{"formula": "ordered Mg0.5Zn0.5O(100)", "sg": "C2/m", "case": "19.3 Å thick", "xc": "AM05", "electron affinity [eV]": 2.6}
{"formula": "In3Ga3S2Se4", "sg": "Cm", "case": "sheet, 1 layer", "xc": "rev-vdW-DF2", "electron affinity [eV]": 4.6}
{"formula": "GeSb2Se4", "case": "Va(Se)^{0} (site 2 of 4) in a sheet, 28-atom simulation cell", "xc": "r2SCAN meta-GGA", "remark": "doubtful", "electron affinity [eV]": 4.5}
{"formula": "CuPt-ordered Al0.5Ga0.5As(11-20)", "sg": "R3m", "case": "10.0 Å thick", "xc": "RPBE+D3", "electron affinity [eV]": 4.1}
{"formula": "mercury(II) selenide(10-10)", "sg": "P3221", "case": "12.4 Å thick", "xc": "GGA-PBE", "electron affinity [eV]": 4.4}
{"formula": "ordered Mg0.25Zn0.75O(11-20)", "sg": "R3m", "case": "6.4 Å thick", "xc": "HSEsol", "electron affinity [eV]": 3.5}
{"formula": "ordered Sn0.25Si0.75(11-20)", "sg": "P3m1", "case": "d_slab = 10.1 Å, hydrogen termination", "xc": "r2SCAN meta-GGA", "electron affinity [eV]": 3.4}
{"formula": "ordered PbSe0.75Te0.25(100)", "sg": "C2/m", "case": "21.4 Å thick", "xc": "GGA-PBEsol", "electron affinity [eV]": 4.6}
{"formula": "vacancy-ordered double perovskite Rb2PdCl6", "sg": "Fm-3m", "case": "(111) surface, 5.7 Å film", "xc": "SCAN", "electron affinity [eV]": 5.2}
{"formula": "ZnTiO2Cl2", "case": "S(Cl) (next to 2 Ti) in a sheet, site fraction 1/8", "xc": "GGA-PBE", "remark": "doubtful", "electron affinity [eV]": 6.7}
{"formula": "layered hexagonal aluminium nitride(11-20)", "sg": "P63/mmc", "case": "16.5 Å thick", "xc": "RPBE", "electron affinity [eV]": 2.3, "observed": "AlN (phase not stated): electron affinity = 1.9 eV (clean surface, approximate)"}
{"formula": "boron nitride", "sg": "Fmm2", "case": "nanosheet, 3-layer slab", "xc": "HSE06@PBE", "electron affinity [eV]": 1.4, "observed": "BN (cubic, F-43m): electron affinity = -0.3 eV"}
{"formula": "Ga3Se2S", "sg": "Cm", "case": "sheet, 2 layers", "xc": "GGA-PBE", "electron affinity [eV]": 4.0}
{"formula": "Ga2NAs(11-20)", "sg": "R3m", "case": "5.4 Å thick", "xc": "GGA-PBE", "electron affinity [eV]": 4.6}
{"formula": "Mg2ZnO3", "sg": "P-3m1", "case": "(10-10) surface, 5.1 Å film", "xc": "WC", "electron affinity [eV]": 3.7}
{"formula": "A-type lutetium sesquioxide(0001)", "case": "5.8 Å thick", "xc": "r2SCAN meta-GGA", "electron affinity [eV]": 2.7, "observed": "Lu2O3 (Ia-3): electron affinity = 2 eV"}
{"formula": "cadmium germanium diarsenide", "case": "(110) slab, slab thickness of about 8 Å, indexed in the ordered cell, As atoms nearest the surface replaced with P", "xc": "r2SCAN meta-GGA", "electron affinity [eV]": 4.4}
{"formula": "ordered In0.5Al0.5P0.5As0.5(11-20)", "sg": "R3m", "case": "12.2 Å thick", "xc": "HSE06@PBE", "electron affinity [eV]": 3.8}
{"formula": "zirconium(IV) oxide(010)", "sg": "Pnma", "case": "5.1 Å thick", "xc": "GGA-PBEsol", "electron affinity [eV]": 2.2, "observed": "ZrO2 (phase not stated): electron affinity = 2.5 eV"}
{"formula": "InGaSe2", "sg": "R3m", "case": "sheet, 1 layer", "xc": "HSE06@PBE", "remark": "doubtful", "electron affinity [eV]": 4.0}
{"formula": "dibismuth tritelluride", "sg": "R-3m", "case": "nanosheet, 2-layer slab", "xc": "GGA-PBE", "electron affinity [eV]": 4.4, "observed": "Bi2Te3 (R-3m): electron affinity = 5.2 eV"}
{"formula": "ordered Ge0.5Si0.5O2(110)", "sg": "C2221", "case": "10.2 Å thick", "xc": "HSE06@PBE", "electron affinity [eV]": 3.9}
{"formula": "ordered Hf0.25Zr0.75Se2", "sg": "P-3m1", "case": "nanosheet, 3-layer slab", "xc": "PBE+D3(BJ)", "electron affinity [eV]": 5.2}
{"formula": "ordered Na0.5Li0.5GaTe2(100)", "sg": "I-4", "case": "16.9 Å thick", "xc": "r2SCAN meta-GGA", "electron affinity [eV]": 3.8}
{"formula": "magnesium metastannate", "case": "(0001) slab, ~10 Å thick, outermost Mg replaced by Cd", "xc": "HSEsol", "electron affinity [eV]": 3.3}
{"formula": "chalcopyrite lithium gallium diselenide(110)", "case": "10.4 Å thick", "xc": "GGA-PBEsol", "electron affinity [eV]": 3.7}
{"formula": "yttrium monoaluminate(11-20)", "sg": "R-3c", "case": "7.9 Å thick", "xc": "GGA-PBEsol", "electron affinity [eV]": 2.5}
{"formula": "2H-plumbous iodide", "case": "nanosheet, 4-layer slab", "xc": "RPBE", "electron affinity [eV]": 3.7}
{"formula": "CdI2-type GeI2", "sg": "P-3m1", "case": "sheet, 2 layers", "xc": "rev-vdW-DF2", "electron affinity [eV]": 4.0}
{"formula": "MoSSe", "sg": "P63mc", "case": "sheet, 2 layers", "xc": "DFT-LDA", "remark": "doubtful", "electron affinity [eV]": 3.7}
{"formula": "GeBiSbTe4", "sg": "R3m", "case": "nanosheet, 1L", "xc": "optB88-vdW", "remark": "doubtful", "electron affinity [eV]": 4.5}
{"formula": "cadmium pyrovanadate(110)", "sg": "C2/m", "case": "16.6 Å thick", "xc": "GGA-PBE", "electron affinity [eV]": 4.6}